First-principles data

| Formula | Symmetry | System | Theory | Work function [eV] |
|---|---|---|---|---|
| Al$_{3}$CuRu (110) surface | I4mm, No. 107 | slab thickness = 6.6 Å | r²SCAN+rVV10 | 4.65 |